Simulation summary

formula	functional	energy of segregation from the bulk [eV]	electron injection barrier shift [eV]	extra volume due to the impurity atom [Å³]
As-doped a-Ti0.50(Si,Ge)0.50/Si0.5Ge0.5 contact (sample 11, dopant on Ge site 3 in plane 3, with 1 Ge and 3 Si neighbors)	r2SCAN (VASP, relaxed, k points: 4)	-0.514	-0.953	0.917